Co<sub>4</sub>HfSc (space group No. 216) was studied in r²SCAN, where its formation energy from the elements equals -0.18 eV atom⁻¹.
TiIr6Rh (space group Fm-3m) was studied in PBEsol+SOC (remark: doubtful: it includes the strain energy of another functional's geometry), where its formation energy from the elements equals -0.37 eV atom⁻¹.
Pd<sub>2</sub>SrP<sub>4</sub> (space group No. 139) was studied in r²SCAN, where its formation energy from the elements equals -0.71 eV atom⁻¹.
Within GGA-PBEsol, Na<sub>2</sub>KAsO<sub>4</sub> (space group No. 121) is found to have a formation energy from the elements of -1.77 eV atom⁻¹.
Within PET-OMat-S (machine-learned potential), Ni<sub>2</sub>CoBa<sub>6</sub>Ge<sub>3</sub> (space group No. 8) is found to have a formation energy from the elements of -0.30 eV atom⁻¹.
Within rVV10, MgThI6 (space group P-31m) is found to have a formation energy from the elements of -1.50 eV atom⁻¹.
LuGe2NbO8 (space group I-4) was studied in rMS-RPBEl, where its formation energy from the elements equals -2.16 eV atom⁻¹.
Ga<sub>3</sub>ZnY<sub>3</sub>Ge<sub>2</sub> (space group No. 189) was studied in rSCAN (remark: doubtful: it includes the strain energy of another functional's geometry), where its formation energy from the elements equals -0.70 eV atom⁻¹.
Within GGA-PBEsol, Al<sub>3</sub>AgPtRu (space group No. 38) is found to have a formation energy from the elements of -0.45 eV atom⁻¹.
PtTiHfSe<sub>6</sub> (space group No. 156) was studied in r2SCAN+D3(BJ), where its formation energy from the elements equals -1.09 eV atom⁻¹.
Within r²SCAN, Ti<sub>2</sub>WTa<sub>2</sub>C<sub>5</sub> (space group No. 156) is found to have a formation energy from the elements of -0.29 eV atom⁻¹.
Within GGA-PBEsol, SiGe (space group P63/mmc) is found to have a formation energy from the elements of 0.28 eV atom⁻¹.
AuTi<sub>3</sub> (space group No. 139) was studied in GGA-PBEsol, where its formation energy from the elements equals -0.27 eV atom⁻¹.
AgLaCaSeTe<sub>2</sub> (space group No. 63) was studied in r²SCAN, where its formation energy from the elements equals -1.51 eV atom⁻¹.
Within PET-OMAD-S (machine-learned potential), PbAlRe (space group No. 129) is found to have a formation energy from the elements of 0.27 eV atom⁻¹.
Within MS1, AuNbTaHf (space group No. 139) is found to have a formation energy from the elements of -0.25 eV atom⁻¹.
Within LDA, TaW3Ru2 (space group Cmmm) (remark: doubtful: it includes the strain energy of another functional's geometry) is found to have a formation energy from the elements of 0.08 eV atom⁻¹.
Within OFR2, Ir<sub>2</sub>Nb<sub>3</sub>Zr<sub>3</sub> (space group No. 25) (remark: doubtful: it includes the strain energy of another functional's geometry) is found to have a formation energy from the elements of -0.44 eV atom⁻¹.
Within SG4, ZnCuPtSr (space group No. 160) is found to have a formation energy from the elements of -0.40 eV atom⁻¹.
Within SevenNet-0 (machine-learned potential), Ag<sub>4</sub>TiSc<sub>5</sub>In<sub>2</sub> (space group No. 139) (remark: doubtful: it relaxed to a cell whose proportions differ from the given one's by over 8%) is found to have a formation energy from the elements of -0.31 eV atom⁻¹.
Al<sub>3</sub>CuAuNiZr<sub>3</sub> (space group No. 174) was studied in PET-OMat-S (machine-learned potential), where its formation energy from the elements equals -0.59 eV atom⁻¹.
Within GGA-PBEsol, K3GeSe3 (space group C2/m) is found to have a formation energy from the elements of -0.98 eV atom⁻¹.
Ga<sub>2</sub>Ni<sub>3</sub>Ba (space group No. 191) was studied in r²SCAN, where its formation energy from the elements equals -0.29 eV atom⁻¹.
Within optB88-vdW, GaAlBSb3 (space group C2221) (remark: doubtful: it includes the strain energy of another functional's geometry) is found to have a formation energy from the elements of 0.08 eV atom⁻¹.
Zn<sub>2</sub>CdSn<sub>3</sub>O<sub>6</sub> (space group No. 156) was studied in GGA-PBEsol, where its formation energy from the elements equals -1.09 eV atom⁻¹.
Within r2SCAN+D4, InBrCl<sub>2</sub> (space group No. 1) is found to have a formation energy from the elements of -1.37 eV atom⁻¹.
Within rev-vdW-DF2, Cd<sub>2</sub>Pb<sub>2</sub>S<sub>3</sub>Se (space group No. 166) (remark: doubtful: it includes the strain energy of another functional's geometry) is found to have a formation energy from the elements of -0.62 eV atom⁻¹.
Li6OSI2 (space group Fm-3m) was studied in PBEsol+D3(BJ), where its formation energy from the elements equals -1.78 eV atom⁻¹.
Within HSE06, Al<sub>3</sub>Cu<sub>6</sub>MoTa<sub>2</sub> (space group No. 65) is found to have a formation energy from the elements of -0.08 eV atom⁻¹.
CuZrMg<sub>2</sub> (space group No. 123) was studied in r²SCAN, where its formation energy from the elements equals 0.02 eV atom⁻¹.
RhCoAl2 (space group Fm-3m) was studied in BEEF-vdW, where its formation energy from the elements equals -0.82 eV atom⁻¹.
Within r²SCAN, Al<sub>4</sub>NP<sub>2</sub>As (space group No. 115) is found to have a formation energy from the elements of -0.71 eV atom⁻¹.